Computed values

Calculations on MnCl<sub>2</sub> (space group R-3m) with PBE yield a computed minimum direct energy gap of 2.23 eV. With HSE06, we obtain for ScBr<sub>2</sub>Cl (space group C2/m) a computed minimum direct energy gap of 4.14 eV.